Simulation summary

r2SCAN meta-GGA gives AgTeTl in Pnma, orthorhombic a formation enthalpy of -0.26 eV per atom. In the lab, it shows a formation enthalpy of -63.6 kJ/mol, or -0.22 eV/atom (298 K, EMF).
GGA-PBE predicts that PRu2SiSm in I4mm, tetragonal has a modulus of elasticity in shear of 98 GPa and a Young's modulus E of 243 GPa.
r2SCAN+U+rVV10 gives F4MnSn in I41md, tetragonal a calculated smallest valence-to-conduction band separation at the same k-point of 3.72 eV.
r2SCAN meta-GGA predicts that S12Ti7 in P-1, triclinic has a theoretical density of 3.37 g cm⁻³, an energy relative to competing phases of -2 meV atom⁻¹, a crystal binding energy relative to isolated atoms of 5.17 eV per atom and a N(EF) of 0.49 per eV per atom.
r2SCAN+rVV10 predicts that FeGaReO6 in P-421m has a maximum local magnetic moment of 3.72 μ_B, a saturation magnetization of 0.00 T and an energy of the lowest non-ferromagnetic order relative to the ferromagnetic state of -115 meV per magnetic atom.
GGA-PBE gives LiMnCrF6 in Immm a theoretical density of 2.85 g cm⁻³ and a crystal binding energy relative to isolated atoms of 4.43 eV per atom. As measured, LiMnCrF6 (trigonal, P321) has a density of 3.698 g/cm³ (X-ray density).
r2SCAN meta-GGA gives GeMnNi in P4/nmm, tetragonal a magnetization M of 1.06 μB/atom.
r2SCAN meta-GGA predicts that LuThRh in Pnma has a theoretical density of 11.41 g cm⁻³, a crystal binding energy relative to isolated atoms of 5.90 eV per atom and a N(EF) of 0.527 per eV per atom.
r2SCAN+D4 gives arsenic trioxide in C2, monoclinic a calculated smallest valence-to-conduction band separation at the same k-point of 4.11 eV. In experiments on As2O3 (monoclinic, P21/c), the band gap is 4.0 eV.
r2SCAN+rVV10 predicts that monoclinic cesium dihydrogen phosphate in P21/m, monoclinic has a magnetization M of 0.00 μB/atom.
r2SCAN meta-GGA gives O5RbSbZr in Pnma, orthorhombic a magnetization M of 0.00 μB/atom.
rev-vdW-DF2 gives BF2LiO in C2221, orthorhombic a magnetization M of 0.00 μB/atom.
r2SCAN+U gives CaCo2O4 in Cmcm a theoretical density of 5.06 g cm⁻³ and an energy relative to competing phases of 106 meV atom⁻¹.
GGA-PBE gives Ge4MnNi6Si2 in P6/mmm, hexagonal an atomic volume of 12.9 Å^3/atom.
r2SCAN+rVV10 gives I10Nb9O18 in P-1, triclinic a formation enthalpy of -2.16 eV per atom.
r2SCAN+rVV10 gives AuC3HgN3Tl in C2/m, monoclinic a theoretical density of 6.65 g cm⁻³ and a crystal binding energy relative to isolated atoms of 4.58 eV per atom.
HSE06 hybrid DFT predicts that O5RbSc3 in P-6m2, hexagonal has a magnetization M of 0.00 μB/atom.
r2SCAN meta-GGA predicts that SrPa2O6 in C2/m has a magnetization M of 0.00 μB/atom.
r2SCAN meta-GGA predicts that Bi2Ni3S2 in Imma, orthorhombic (nonmagnetic calculation) has a formation enthalpy of -0.25 eV per atom.
r2SCAN+U gives Pb2HfMoO6 in P-1 a maximum local magnetic moment of 1.10 μ_B, a saturation magnetization of 0.00 T and an energy of the lowest non-ferromagnetic order relative to the ferromagnetic state of -22 meV per magnetic atom.
rev-vdW-DF2 predicts that zirconium nitride fluoride in Pmmn, orthorhombic has a magnetization M of 0.00 μB/atom.
r2SCAN meta-GGA gives copper(II) hexafluorozirconate in I4/m, tetragonal a theoretical density of 3.53 g cm⁻³, an energy relative to competing phases of 48 meV atom⁻¹ and a crystal binding energy relative to isolated atoms of 5.02 eV per atom.
HSE06 hybrid DFT predicts that F3PdRb in Pm-3m, cubic has a calculated Eg of 3.61 eV.
r2SCAN meta-GGA predicts that Li2S3Sn in C2/m, monoclinic has a magnetization M of 0.00 μB/atom.
r2SCAN meta-GGA predicts that AsBeHf2Ru4 in P4/mmm, tetragonal has an atomic volume of 14.6 Å^3/atom.
r2SCAN+U predicts that BaNiO5Sr3 in R3m, rhombohedral has a formation enthalpy of -2.50 eV per atom.
r2SCAN+U predicts that FeGeMnO4 in Cmc21, orthorhombic (remark: the magnetic order is undecided) has a magnetization M of 0.57 μB/atom.
r2SCAN+rVV10 gives TeTiZr in P4/nmm, tetragonal a magnetization M of 0.00 μB/atom.
r2SCAN+U+rVV10 gives Mn2NaO4Rb in Pmmn, orthorhombic a formation enthalpy of -1.94 eV per atom.
r2SCAN meta-GGA gives CaLu2N4Zr in Fmm2, orthorhombic a theoretical density of 8.38 g cm⁻³, an energy relative to competing phases of 42 meV atom⁻¹ and a crystal binding energy relative to isolated atoms of 6.32 eV per atom.
r2SCAN+rVV10 gives BCuS2 in P3m1, trigonal a magnetization M of 0.00 μB/atom.
r2SCAN meta-GGA predicts that InPd2Y2 in P4/mbm, tetragonal has an atomic volume of 22.0 Å^3/atom.